Simulation summary

formula, case, theory, remark, energy relative to the wurtzite phase [meV per formula unit]
zinc blende GaN with Li on 8.33% of the cation sites and Si on 16.7% of the cation sites, "stress-free, one quasi-random Ga36Si8Li4N48 cell", r2SCAN+rVV10, not checked against measurements, 53.7
rock salt GaN with Be on 16.7% of the cation sites and Si on 16.7% of the cation sites, "stress-free, one quasi-random Ga32Be8Si8N48 cell", r2SCAN+rVV10, this method missed its lab check, 880.6
zinc blende ZnO with Na on 4.17% of the cation sites and Ga on 4.17% of the cation sites, "stress-free, one quasi-random Zn44Na2Ga2O48 cell", PBEsol, not checked against measurements, 23.7
zinc blende GaN with Li on 12.5% of the cation sites and Hf on 25% of the cation sites, "stress-free, one quasi-random Ga30Hf12Li6N48 cell", HSE06 on r2SCAN+rVV10 geometries, not checked against measurements, 108.3
cubic rocksalt (B1) ZnO with 4.17% cobalt substitution on the cation sublattice, "0 GPa, Zn46Co2O48 quasirandom supercell, single configuration", PBEsol, "the same calculation in r2SCAN+rVV10 missed its lab check; a structure has almost no gap, so the k-mesh may be too coarse", 223.2
zinc-blende Al0.67Sc0.33N co-doped with 8.33% Hf on the cation sublattice and 8.33% C on the anion sublattice, "0 GPa, Al28Sc16Hf4C4N44 quasirandom supercell, single configuration", r2SCAN+rVV10, not checked against measurements, 147.1
"Li+Si co-substituted rocksalt AlN (cation-site fractions: 12.5% Li, 25% Si)", "0 GPa, Al30Si12Li6N48 quasirandom supercell, single configuration", PBEsol, the same calculation in r2SCAN+rVV10 missed its lab check, 236.0
"zirconium-doped rocksalt ZnO, dopant site fraction 4.17%, compensating cation-vacancy site fraction 4.17%", "0 GPa, Zn44Zr2O48 quasirandom supercell, single configuration", r2SCAN+rVV10, this method missed its lab check, 74.2
layered hexagonal (held flat) AlN with Ga on 16.7% of the cation sites and Y on 16.7% of the cation sites, "stress-free, one quasi-random Al32Ga8Y8N48 cell", LDA, not checked against measurements, 223.5
cubic rocksalt (B1) Zn0.67Mg0.33O with 4.17% strontium substitution on the cation sublattice, "0 GPa, Zn30Mg16Sr2O48 quasirandom supercell, single configuration", r2SCAN, the same calculation in r2SCAN+rVV10 missed its lab check, 82.5
"Na+In co-substituted rocksalt ZnO (cation-site fractions: 25% Na, 25% In)", "0 GPa, Zn24Na12In12O48 quasirandom supercell, single configuration", PBEsol, the same calculation in r2SCAN+rVV10 missed its lab check, -76.6
zinc-blende AlN co-doped with 2.08% Ca on the cation sublattice and 2.08% O on the anion sublattice, "0 GPa, Al47CaN47O quasirandom supercell, single configuration", r2SCAN, not checked against measurements, 54.0
planar-constrained hexagonal h-GaN with 12.5% of the cations replaced by Sr and 12.5% by Zr, "0 GPa, Ga36Sr6Zr6N48 quasirandom supercell, single configuration", r2SCAN+rVV10, not checked against measurements, 325.9
zinc-blende Al0.67Sc0.33N co-doped with 4.17% Zn on the cation sublattice and 4.17% O on the anion sublattice, "0 GPa, Al30Sc16Zn2N46O2 quasirandom supercell, single configuration", PBEsol, not checked against measurements, 100.2
rock salt Zn0.67Mg0.33O with La on 8.33% of the cation sites and compensating vacancies on 4.17% of the cation sites, "stress-free, one quasi-random Zn26Mg16La4O48 cell", HSE06 on r2SCAN+rVV10 geometries, the same calculation in r2SCAN+rVV10 missed its lab check; a harder search found a lower structure, 111.8
zinc blende AlN with Mg on 37.5% of the cation sites and Mo on 12.5% of the cation sites, "stress-free, one quasi-random Al24Mg18Mo6N48 cell", HSE06 on r2SCAN+rVV10 geometries, "not checked against measurements; an electronic state is unsure; a structure has almost no gap, so the k-mesh may be too coarse", 3.2
sphalerite-type Al0.75Sc0.25N with P on 4.17% of the anion positions, "0 GPa, Al36Sc12P2N46 quasirandom supercell, single configuration", r2SCAN, not checked against measurements, 101.3
"Ga+Lu co-substituted rocksalt AlN (cation-site fractions: 16.7% Ga, 16.7% Lu)", "0 GPa, Al32Ga8Lu8N48 quasirandom supercell, single configuration", PBEsol, the same calculation in r2SCAN+rVV10 missed its lab check, 282.3
planar-constrained hexagonal h-Al0.75Sc0.25N with 2.08% of the cations replaced by Zn and 2.08% by Hf, "0 GPa, Al34Sc12HfZnN48 quasirandom supercell, single configuration", HSE06 on r2SCAN+rVV10 geometries, not checked against measurements, 108.1
layered hexagonal (held flat) AlN with Zn on 25% of the cation sites and Sn on 25% of the cation sites, "stress-free, one quasi-random Al24Zn12Sn12N48 cell", HSE06 on r2SCAN+rVV10 geometries, not checked against measurements, 295.9
"Ca+Nb co-substituted rocksalt GaN (cation-site fractions: 33.3% Ca, 16.7% Nb)", "0 GPa, Ga24Ca16Nb8N48 quasirandom supercell, single configuration", PBEsol, the same calculation in r2SCAN+rVV10 missed its lab check, 96.9
cubic zinc-blende AlN with 8.33% of the cations substituted by Be and 8.33% by Hf, "0 GPa, Al40Be4Hf4N48 quasirandom supercell, single configuration", LDA, not checked against measurements, 41.5
rock salt Zn0.67Mg0.33O with Ca on 8.33% of the cation sites, "stress-free, one quasi-random Zn28Mg16Ca4O48 cell", LDA, the same calculation in r2SCAN+rVV10 missed its lab check, 7.0
rock salt Zn0.67Mg0.33O with Ga on 4.17% of the cation sites and compensating vacancies on 2.08% of the cation sites, "stress-free, one quasi-random Zn29Mg16Ga2O48 cell", HSE06 on r2SCAN+rVV10 geometries, the same calculation in r2SCAN+rVV10 missed its lab check, 89.2